Calculated properties

Task: estimate the scalar-relativistic PBE0 result for an isolated pair of neutral Ne and Cd atoms (lowest electronic state found, relative to the separate atoms) (remark: not checked against measurements).
Answer: interatomic potential energy U(r) at r = 0.2 Å 8860.3 eV, interatomic potential energy U(r) at r = 0.25 Å 5450.0 eV, interatomic potential energy U(r) at r = 0.3 Å 3571.8 eV, interatomic potential energy U(r) at r = 0.35 Å 2477.8 eV, interatomic potential energy U(r) at r = 0.4 Å 1786.1 eV and interatomic potential energy U(r) at r = 0.45 Å 1300.6 eV

Task: estimate the scalar-relativistic ωB97M-V result for the isolated neutral Ca–Zr diatomic system (lowest electronic state found, relative to the separated-atom limit) (remark: not checked against measurements).
Answer: interatomic potential energy U(r) at r = 2 Å 2.383 eV, interatomic potential energy U(r) at r = 2.2 Å 1.312 eV, interatomic potential energy U(r) at r = 2.4 Å 0.641 eV and interatomic potential energy U(r) at r = 2.6 Å 0.296 eV

Task: estimate the scalar-relativistic r²SCAN result for an isolated pair of neutral Sc and In atoms (lowest electronic state found, relative to the separate atoms) (remark: not checked against measurements).
Answer: interatomic potential energy U(r) at r = 2.2 Å 0.494 eV, interatomic potential energy U(r) at r = 2.4 Å -0.686 eV and interatomic potential energy U(r) at r = 2.6 Å -1.226 eV

Task: estimate the scalar-relativistic LDA result for the isolated neutral As–Mo diatomic system (lowest electronic state found, relative to the separated-atom limit) (remark: not checked against measurements).
Answer: interatomic potential energy U(r) at r = 0.7 Å 638.8 eV, interatomic potential energy U(r) at r = 0.8 Å 387.7 eV, interatomic potential energy U(r) at r = 0.9 Å 244.6 eV, interatomic potential energy U(r) at r = 1 Å 156.4 eV, interatomic potential energy U(r) at r = 1.1 Å 100.2 eV and interatomic potential energy U(r) at r = 1.2 Å 64.33 eV

Task: estimate the scalar-relativistic LDA result for the isolated neutral K–Ti diatomic system (lowest electronic state found, relative to the separated-atom limit) (remark: not checked against measurements).
Answer: interatomic potential energy U(r) at r = 1.8 Å 2.423 eV, interatomic potential energy U(r) at r = 2 Å 0.690 eV, interatomic potential energy U(r) at r = 2.2 Å -0.059 eV, interatomic potential energy U(r) at r = 2.4 Å -0.487 eV, interatomic potential energy U(r) at r = 2.6 Å -0.783 eV and interatomic potential energy U(r) at r = 2.8 Å -0.967 eV

Task: estimate the scalar-relativistic CCSD(T) result for an isolated pair of neutral Sc and Zn atoms (lowest electronic state found, relative to the separate atoms) (remark: not checked against measurements).
Answer: interatomic potential energy U(r) at r = 1.1 Å 57.92 eV, interatomic potential energy U(r) at r = 1.2 Å 38.69 eV, interatomic potential energy U(r) at r = 1.3 Å 26.44 eV, interatomic potential energy U(r) at r = 1.4 Å 18.38 eV, interatomic potential energy U(r) at r = 1.5 Å 12.89 eV and interatomic potential energy U(r) at r = 1.6 Å 9.243 eV

Task: estimate the scalar-relativistic r²SCAN result for the isolated neutral Rb–Y diatomic system (lowest electronic state found, relative to the separated-atom limit) (remark: not checked against measurements).
Answer: interatomic potential energy U(r) at r = 1.3 Å 66.93 eV, interatomic potential energy U(r) at r = 1.4 Å 46.94 eV, interatomic potential energy U(r) at r = 1.5 Å 33.27 eV, interatomic potential energy U(r) at r = 1.6 Å 23.75 eV, interatomic potential energy U(r) at r = 1.8 Å 12.14 eV and interatomic potential energy U(r) at r = 2 Å 6.183 eV

Q: What does scalar-relativistic CCSD(T) give for the isolated neutral Al–Ga diatomic system (lowest electronic state found, relative to the separated-atom limit) (remark: not checked against measurements)?
A: The interatomic potential energy U(r) at r = 1.8 Å is 1.709 eV, the interatomic potential energy U(r) at r = 2 Å is -0.204 eV and the interatomic potential energy U(r) at r = 2.2 Å is -1.015 eV.